Calculated properties

Crystal  Case  Method  Remark  Result
bare β-Si3N4(0001)  C atom (bonded to 3 H and C; C-C 1.52 Å) of intact adsorbed GaEt3, coverage 0.67 per nm²  r2SCAN+rVV10  the surface is metastable, as it has a lower form; partly dissociated, with a bond stretched by over 18%; at best metastable, as a reacted form is lower  d_min(C–H) 1.09 angstrom; longest C–H bond length 1.12 angstrom; vertical distance above the highest heavy atom of the adsorbate-free surface 2.0 angstrom
hydroxyl-covered monoclinic ZrO2(-111) with a bridging OH density of 4.5 × 10¹⁴ cm⁻²  C atom (in C4H13HfN2O; bonded to 3 H and N; one of 4 alike) of the adsorbed product of the step O-Hf(NMe2)3* + H2O → O-Hf(NMe2)2(OH)* + HNMe2 (earlier: Hf(NMe2)4 binds at O-H and loses NMe2 as HNMe2), areal coverage of 0.75 per square nanometer  r2SCAN+rVV10  the product may have lower forms  d_min(C–H) 1.09 angstrom; longest C–H bond length 1.10 angstrom; C-N bond distance 1.46 angstrom; vertical distance above the highest heavy atom of the adsorbate-free surface 1.7 angstrom
bare C54-TiSi2(001)  C atom (bonded to 3 H and B) of intact adsorbed BMe3, coverage 0.64 per nm²  r2SCAN+rVV10  the thin slab distorts; the surface is metastable, as it has a lower form; a bond of the surface opens  d_min(C–H) 1.10 angstrom; longest C–H bond length 1.11 angstrom; C-B bond distance 1.64 angstrom; vertical distance above the highest heavy atom of the adsorbate-free surface 2.4 angstrom
(0001)-oriented wurtzite-phase ZnO, surface-hydroxylated to 5.6 bridging OH groups/nm²  C atom (in C4H12GaN2; bonded to 3 H and N; C-N 1.44 Å; one of 2 alike) of the adsorbed product of the step O-H* + Ga(NMe2)3 → O-Ga(NMe2)2* + HNMe2, areal coverage of 0.92 per square nanometer  r2SCAN+rVV10  the slab has an unscreened polarization field; the product may have lower forms  d_min(C–H) 1.09 angstrom; longest C–H bond length 1.11 angstrom; vertical distance above the highest heavy atom of the adsorbate-free surface 4.0 angstrom
(001) facet of monoclinic-phase HfO2, fluorinated to 7.6 bridging F per nm²  C atom (in C2H5O; bonded to 2 H, O and C) of reacted Si(OEt)4 (split into C6H15O3Si (on Hf and O) and C2H5O (on Hf)), areal coverage of 0.95 per square nanometer  r2SCAN+rVV10  one of several forms of this termination; the surface is metastable, as it has a lower form; other products may be lower  d_min(C–H) 1.09 angstrom; longest C–H bond length 1.10 angstrom; C-O bond distance 1.41 angstrom; internuclear distance of the carbon-carbon bond 1.52 angstrom; vertical distance above the highest heavy atom of the adsorbate-free surface 1.9 angstrom
clean Si(100)-p(2×2) with buckled dimers  C atom (bonded to 2 H, N and C; C-N 1.46 Å, C-C 1.53 Å; one of 2 alike) of intact adsorbed Zr(NEtMe)4, areal coverage of 0.42 per square nanometer  r2SCAN+rVV10  partly dissociated, with a bond stretched by over 18%  d_min(C–H) 1.09 angstrom; longest C–H bond length 1.10 angstrom; vertical distance above the highest heavy atom of the adsorbate-free surface 3.5 angstrom
clean (0001) surface of rhenium  C atom (in C3H9Si; bonded to 3 H and Si, and to Re of the surface) of the adsorbed product of the step SiMe3(NMe2) → SiMe3* + NMe2*, areal coverage of 0.95 per square nanometer  r2SCAN+rVV10  the product may have lower forms  d_min(C–H) 1.09 angstrom; longest C–H bond length 1.12 angstrom; C-Si bond distance 1.92 angstrom; length of the C-Re bond to the substrate 2.63 angstrom; vertical distance above the highest heavy atom of the adsorbate-free surface 2.7 angstrom
bare Ge(100), with buckled dimers (p(2×2))  C atom (bonded to 3 H and N; one of 8 alike) of intact adsorbed Sn(NMe2)4, coverage 0.78 per nm²  r2SCAN+rVV10  at best metastable, as a reacted form is lower  d_min(C–H) 1.09 angstrom; longest C–H bond length 1.10 angstrom; C-N bond distance 1.45 angstrom; vertical distance above the highest heavy atom of the adsorbate-free surface 4.5 angstrom
amorphous InGaZnO4 with 6.9 OH groups/nm²  C atom (in C6H19N3OTa; bonded to 3 H and N; one of 6 alike) of the adsorbed product of the step O-Ta(NMe2)4* + H2O → O-Ta(NMe2)3(OH)* + HNMe2 (earlier: Ta(NMe2)5 binds at O-H and loses NMe2 as HNMe2), areal coverage of 0.86 per square nanometer  r2SCAN+rVV10  one small patch, and a learned potential made the glass; the surface is metastable, as it has a lower form; the product may have lower forms  d_min(C–H) 1.09 angstrom; longest C–H bond length 1.10 angstrom; C-N bond distance 1.48 angstrom; vertical distance above the highest heavy atom of the adsorbate-free surface 0.8 angstrom
clean (111) surface of iridium  C atom (bonded to 3 H and Al; C-Al 1.98 Å) of intact adsorbed AlHMe2, areal coverage of 0.98 per square nanometer  r2SCAN+rVV10  at best metastable, as a reacted form is lower  d_min(C–H) 1.09 angstrom; longest C–H bond length 1.13 angstrom; vertical distance above the highest heavy atom of the adsorbate-free surface 2.7 angstrom
amorphous Ta2O5 with 4.7 OH groups/nm²  C atom (in C9H24N3Zr; bonded to 2 H, N and C; one of 3 alike) of the adsorbed product of the step O-H* + Zr(NEtMe)4 → O-Zr(NEtMe)3* + HNEtMe, areal coverage of 0.79 per square nanometer  r2SCAN+rVV10  one small patch, and a learned potential made the glass; the surface is metastable, as it has a lower form; the product may have lower forms  d_min(C–H) 1.09 angstrom; longest C–H bond length 1.10 angstrom; C-N bond distance 1.46 angstrom; internuclear distance of the carbon-carbon bond 1.53 angstrom; vertical distance above the highest heavy atom of the adsorbate-free surface 0.5 angstrom
hydroxylated anatase TiO2(001), with 4.7 terminal OH per nm²  C atom (in C2H5O; bonded to 2 H, O and C) of the adsorbed product of the step OH* + EtOH → OEt* + H2O, coverage 0.78 per nm²  r2SCAN+rVV10  the real surface's full reconstruction is left out; the product may have lower forms  d_min(C–H) 1.09 angstrom; longest C–H bond length 1.10 angstrom; C-O bond distance 1.44 angstrom; internuclear distance of the carbon-carbon bond 1.51 angstrom; vertical distance above the highest heavy atom of the adsorbate-free surface 1.3 angstrom